First-principles data

fluorine-terminated m-HfO₂(001) with a bridging F density of 7.6 nm⁻², F atom (bonded to C, and to Hf of the surface) of intact adsorbed hexafluoroacetylacetone (enol), surface concentration Γ = 0.95 nm⁻² / HSE06 ΔSCF on r2SCAN+rVV10 geometries (remark: not checked against measurements; one of several forms of this termination; the surface is metastable, as it has a lower form; at best metastable, as a reacted form is lower) / core-level F 1s binding-energy shift (relative to F bonded to C in gaseous Hhfac, a mean over 3 such atoms) -0.49 eV
4H-SiC, F at an interstitial site complexed with an As atom occupying a Si lattice site (Fᵢ–As_{Si}), 4H polytype, charge 0, on the Si site with 4 C at 1.88 to 1.89 Å, atom: F with 3 Si at 1.87 to 1.90 Å and 6 C at 2.26 to 2.31 Å, part of the defect / PBEsol ΔSCF on r2SCAN geometries (remark: such values missed their lab check, which had only other elements) / core-level F 1s binding-energy shift (relative to F on C's site at charge +1) -2.19 eV
Si(111), with one CH3 on each top Si atom, F atom (bonded to Si of the surface) of reacted XeF2 (split into Xe (with no bond to the surface), CH3F (with CH3 from the slab, with no bond to the surface) and F (on Si)), coverage 0.87 per nm² / r2SCAN ΔSCF on r2SCAN+rVV10 geometries (remark: not checked against measurements; other products may be lower) / core-level F 1s binding-energy shift (relative to F bonded to Xe in gaseous XeF2) -1.86 eV / initial-state part of the F 1s shift (relative to F bonded to Xe in gaseous XeF2) -0.46 eV / final-state (screening) part of the F 1s shift (relative to F bonded to Xe in gaseous XeF2) -1.40 eV
cubic Y₂O₃, Si atom occupying an Y lattice site complexed with a F atom occupying an O lattice site (SiY–FO), charge 0, on the Y site with 6 O at 2.25 to 2.33 Å, atom: F with 3 Y at 2.25 to 2.38 Å and 2 O at 2.82 to 2.83 Å, part of the defect / r2SCAN ΔSCF (remark: such values missed their lab check, which had only other elements) / core-level F 1s binding-energy shift (relative to F on O's site at charge +1) -0.99 eV / initial-state part of the F 1s shift (relative to F on O's site at charge +1) -1.06 eV / final-state (screening) part of the F 1s shift (relative to F on O's site at charge +1) 0.07 eV
bare GaN(10-10), F atom (bonded to Si, and to Ga of the surface; F-Si 1.76 Å, F-surface Ga 2.04 Å) of intact adsorbed SiF4, coverage 1.01 per nm² / PBEsol ΔSCF on r2SCAN+rVV10 geometries (remark: not checked against measurements; partly dissociated, with a bond stretched by over 18%) / core-level F 1s binding-energy shift (relative to F bonded to Si in gaseous SiF4) -3.39 eV
bare NiSi (010) substrate (Pnma axes, b < a, c), F atom (in F4Ta; bonded to Ta; one of 3 alike) of reacted TaF5 (split into F4Ta (on Si) and F (on Si)), surface concentration Γ = 0.89 nm⁻² / PBEsol ΔSCF on r2SCAN+rVV10 geometries (remark: not checked against measurements; the thin slab distorts; the surface is metastable, as it has a lower form; other products may be lower) / core-level F 1s binding-energy shift (relative to F bonded to Ta in gaseous TaF5, a mean over 5 such atoms, after adding the adsorbate-free surface's work function) -3.19 eV
monoclinic ZrO2 in P21/c, F on O's site next to Ga on Zr's site, charge 0, on the O site with 3 Zr at 2.05 to 2.16 Å, atom: F with 2 Zr at 2.19 to 2.26 Å, 1 Ga at 2.32 Å and 5 O at 2.59 to 2.80 Å, part of the defect / r2SCAN ΔSCF (remark: such values missed their lab check, which had only other elements) / core-level F 1s binding-energy shift (relative to F on O's site at charge +1) -0.98 eV / initial-state part of the F 1s shift (relative to F on O's site at charge +1) -0.83 eV / final-state (screening) part of the F 1s shift (relative to F on O's site at charge +1) -0.15 eV
adsorbate-free β-Si₃N₄(0001), F atom (in F2S; bonded to S; F-S 1.57 Å) of reacted SF6 (split into F2S (on N) and 4 × F (on Si)), surface concentration Γ = 0.67 nm⁻² / HSE06 ΔSCF on r2SCAN+rVV10 geometries (remark: not checked against measurements; the surface is metastable, as it has a lower form; other products may be lower) / core-level F 1s binding-energy shift (relative to F bonded to S in gaseous SF6) -2.07 eV
adsorbate-free Cu (111) facet, F atom (bonded to C; F-C 1.36 Å; one of 4 alike) of intact adsorbed hexafluorobutadiene, surface concentration Γ = 1.14 nm⁻² / r2SCAN ΔSCF on r2SCAN+rVV10 geometries (remark: not checked against measurements) / core-level F 1s binding-energy shift (relative to F bonded to C in gaseous C4F6, F-C 1.31 Å, after adding the adsorbate-free surface's work function) -4.12 eV / initial-state part of the F 1s shift (relative to F bonded to C in gaseous C4F6, F-C 1.31 Å, after adding the adsorbate-free surface's work function) -1.51 eV / final-state (screening) part of the F 1s shift (relative to F bonded to C in gaseous C4F6, F-C 1.31 Å, after adding the adsorbate-free surface's work function) -2.61 eV
α-cristobalite SiO₂(101) with OSiMe3 and OH coverages of 2.4 and 2.4 nm⁻², F atom (in a molecule with no bond to the surface; bonded to C; one of 3 alike) of intact adsorbed CF3COOH, surface concentration Γ = 0.61 nm⁻² / r2SCAN ΔSCF on r2SCAN+rVV10 geometries (remark: not checked against measurements; one of several forms of this termination; at best metastable, as a reacted form is lower) / core-level F 1s binding-energy shift (relative to F bonded to C in gaseous CF3COOH) -1.12 eV / initial-state part of the F 1s shift (relative to F bonded to C in gaseous CF3COOH) -0.28 eV / final-state (screening) part of the F 1s shift (relative to F bonded to C in gaseous CF3COOH) -0.84 eV
hydrogen-passivated Si₀.₅Ge₀.₅(100)-2×1 surface (one H on each dimer atom), F atom (in C5H3F6O2; bonded to C; one of 6 alike) of reacted hexafluoroacetylacetone (enol) (turned into C5H3F6O2 (with H from the slab, on Si)), surface concentration Γ = 0.82 nm⁻² / PBEsol ΔSCF on r2SCAN+rVV10 geometries (remark: not checked against measurements; one random arrangement of the alloy; other products may be lower) / core-level F 1s binding-energy shift (relative to F bonded to C in gaseous Hhfac, a mean over 6 such atoms) -1.71 eV
clean AlN(10-10) surface, F atom (bonded to B) of intact adsorbed BF3, surface concentration Γ = 1.08 nm⁻² / r2SCAN ΔSCF on r2SCAN+rVV10 geometries (remark: not checked against measurements; at best metastable, as a reacted form is lower; a bond of the surface opens) / core-level F 1s binding-energy shift (relative to F bonded to B in gaseous BF3) -3.76 eV / initial-state part of the F 1s shift (relative to F bonded to B in gaseous BF3) -1.84 eV / final-state (screening) part of the F 1s shift (relative to F bonded to B in gaseous BF3) -1.92 eV
hydroxylated (001) face of anatase-phase TiO₂ bearing 4.7 terminal OH groups per square nanometer, F atom (bonded to Mo, and to Ti of the surface; F-Mo 2.06 Å, F-surface Ti 2.03 Å) of intact adsorbed MoF6, surface concentration Γ = 0.78 nm⁻² / r2SCAN ΔSCF on r2SCAN+rVV10 geometries (remark: not checked against measurements; the real surface's full reconstruction is left out; at best metastable, as a reacted form is lower) / core-level F 1s binding-energy shift (relative to F bonded to Mo in gaseous MoF6) -2.23 eV / initial-state part of the F 1s shift (relative to F bonded to Mo in gaseous MoF6) -0.85 eV / final-state (screening) part of the F 1s shift (relative to F bonded to Mo in gaseous MoF6) -1.38 eV
clean NiAl(110) surface, F atom (bonded to Ta; one of 3 alike) of intact adsorbed TaF5, surface concentration Γ = 1.08 nm⁻² / PBEsol ΔSCF on r2SCAN+rVV10 geometries (remark: not checked against measurements) / core-level F 1s binding-energy shift (relative to F bonded to Ta in gaseous TaF5, a mean over 5 such atoms, after adding the adsorbate-free surface's work function) -3.32 eV
bare α-Al2O3(0001), F atom (in F4W; bonded to W, and to Al of the surface; one of 2 alike) of the adsorbed product of the step WF5* → WF4* + F* (earlier: WF6 dissociates at its bond to F), coverage 0.73 per nm² / HSE06 ΔSCF on r2SCAN+rVV10 geometries (remark: not checked against measurements; the product may have lower forms) / core-level F 1s binding-energy shift (relative to F bonded to W in gaseous WF6) -1.72 eV
alpha-SnO in P4/nmm, tetragonal, In atom occupying a Sn lattice site complexed with a F atom occupying an O lattice site (InSn–FO), charge 0, atom: F with 3 Sn at 2.32 to 2.36 Å, 1 In at 2.51 Å and 4 O at 2.62 to 2.71 Å, part of the defect / r2SCAN ΔSCF (remark: such values missed their lab check, which had only other elements) / core-level F 1s binding-energy shift (relative to F on O's site at charge +1) -0.38 eV / initial-state part of the F 1s shift (relative to F on O's site at charge +1) -0.38 eV / final-state (screening) part of the F 1s shift (relative to F on O's site at charge +1) 0.00 eV
Mo(110) with one threefold-site O atom per two top-layer Mo atoms (2×1 periodicity), F atom (bonded to C, and to Mo of the surface; one of 3 alike) of intact adsorbed hexafluorobutadiene, surface concentration Γ = 0.89 nm⁻² / r2SCAN ΔSCF on r2SCAN+rVV10 geometries (remark: not checked against measurements; a bond of the surface opens) / core-level F 1s binding-energy shift (relative to F bonded to C in gaseous C4F6, F-C 1.31 Å, after adding the adsorbate-free surface's work function) -3.78 eV / initial-state part of the F 1s shift (relative to F bonded to C in gaseous C4F6, F-C 1.31 Å, after adding the adsorbate-free surface's work function) -0.60 eV / final-state (screening) part of the F 1s shift (relative to F bonded to C in gaseous C4F6, F-C 1.31 Å, after adding the adsorbate-free surface's work function) -3.18 eV
distorted, bare (100) slab of cubic TaN, F atom (bonded to W) of intact adsorbed WF6, surface concentration Γ = 0.65 nm⁻² / PBEsol ΔSCF on r2SCAN+rVV10 geometries (remark: not checked against measurements; the thin slab distorts; the surface is metastable, as it has a lower form; a lower magnetic state wasn't used; the slab is probably too thin, so it may be 0.4 eV off; a bond of the surface opens) / core-level F 1s binding-energy shift (relative to F bonded to W in gaseous WF6, after adding the adsorbate-free surface's work function) -6.28 eV
adsorbate-free Ir (111) facet, F atom (bonded to C; one of 6 alike) of intact adsorbed hexafluoroacetylacetone (enol), surface concentration Γ = 0.98 nm⁻² / RPBE ΔSCF on r2SCAN+rVV10 geometries (remark: not checked against measurements) / core-level F 1s binding-energy shift (relative to F bonded to C in gaseous Hhfac, a mean over 6 such atoms, after adding the adsorbate-free surface's work function) -2.04 eV
bare RuAl(110), F atom (bonded to C; one of 6 alike) of intact adsorbed hexafluorobutadiene, coverage 1.00 per nm² / r2SCAN ΔSCF on r2SCAN+rVV10 geometries (remark: not checked against measurements; at best metastable, as a reacted form is lower) / core-level F 1s binding-energy shift (relative to F bonded to C in gaseous C4F6, a mean over 6 such atoms, after adding the adsorbate-free surface's work function) -3.73 eV / initial-state part of the F 1s shift (relative to F bonded to C in gaseous C4F6, a mean over 6 such atoms, after adding the adsorbate-free surface's work function) -1.16 eV / final-state (screening) part of the F 1s shift (relative to F bonded to C in gaseous C4F6, a mean over 6 such atoms, after adding the adsorbate-free surface's work function) -2.57 eV
fluorinated bixbyite In2O3(111), with 3.4 bridging F per nm², F atom (bonded to 3 In of the surface) of reacted MoF6 (split into F5MoO (with O from the slab, on In) and F (on In)), coverage 0.56 per nm² / PBEsol ΔSCF on r2SCAN+rVV10 geometries (remark: not checked against measurements; other products may be lower) / core-level F 1s binding-energy shift (relative to F bonded to Mo in gaseous MoF6) -2.96 eV
amorphous InGaZnO₄ with a surface OH density of 6.9 nm⁻², F atom (in F4Mo; bonded to Mo; accepting an H bond from O; one of 2 alike) of the adsorbed product of the step O-H* + O-MoF5* → (O)2MoF4* + HF (earlier: MoF6 binds at O-H and loses F as HF), surface concentration Γ = 0.86 nm⁻² / HSE06 ΔSCF on r2SCAN+rVV10 geometries (remark: not checked against measurements; one small patch, and a learned potential made the glass; the surface is metastable, as it has a lower form; the product may have lower forms; less sure, as electrons probably drifted into a level that the hole pulls down) / core-level F 1s binding-energy shift (relative to F bonded to Mo in gaseous MoF6) -3.80 eV
adsorbate-free β-Ga₂O₃(010), F atom (in F4Mo; bonded to Mo, and to Ga of the surface; F-Mo 2.15 Å, F-surface Ga 1.87 Å) of reacted MoF6 (split into F4Mo (on Ga and O) and 2 × F (on Ga)), surface concentration Γ = 0.73 nm⁻² / HSE06 ΔSCF on r2SCAN+rVV10 geometries (remark: not checked against measurements; the surface is metastable, as it has a lower form; other products may be lower) / core-level F 1s binding-energy shift (relative to F bonded to Mo in gaseous MoF6) -1.81 eV